Simulation summary

r2SCAN+rVV10 with HSE06 band edges predicts that a Ni-for-Mo substitution (Ni_Mo) in MoS2 in No. 194 (remark: The perfect crystal gains by a distortion that a defect or a carrier set off in another calculation, so it is probably unstable at 0 K, and these numbers are for the undistorted form) has a transition level above valence band (+1/0) of 0.27 eV, a transition level below conduction band (+1/0) of 1.47 eV, a transition level above valence band (0/-1) of 0.95 eV, a transition level below conduction band (0/-1) of 0.79 eV, a transition level above valence band (-1/-2) of 1.64 eV and a transition level below conduction band (-1/-2) of 0.11 eV.

r2SCAN+rVV10 gives AlTe2 in No. 12 an exfoliation energy of 14.8 meV/Å², an exfoliation energy of 71 meV/atom, an exfoliation energy without relaxing the layer of 22.6 meV/Å² and an exfoliation energy from a better stacking of 18.3 meV/Å².

HSE06 gives the F–S complex (F_O–S_O) in m-HfO2 (remark: F_O–S_O(+5) may not be converged; a level of F_O–S_O may be missing) a net spin moment (charge +5) of 0 μB.

r2SCAN predicts that Bi2O2S in Pnnm has a volume of 18.1 Å³/atom.

r2SCAN with HSE06 band edges gives an Al-for-Mg substitution (Al_Mg) in MgO8Zn7 in No. 8 (under the most favorable growth conditions for the defect) a formation energy with Fermi level in mid gap of -1.11 eV.

DD-RSH-CAM gives a N-for-O substitution (N_O) in Ca3In2O12Si3 garnet a transition level above valence band (0/-1) of 4.43 eV and a transition level below conduction band (0/-1) of 3.09 eV.

r2SCAN gives a neutral Rh vacancy in CsCl-type MgRh in Pm-3m (Rh-rich) a unrelaxed formation energy of 1.31 eV and a change of net moment of 0.0 μB.

r2SCAN predicts that the (001) surface of MgH2Se2O8 in P21/c (ending in O over H, O (out of SeO), Se (out of SeO), O and O, from the bulk band edges) has an ionization potential of 8.64 eV.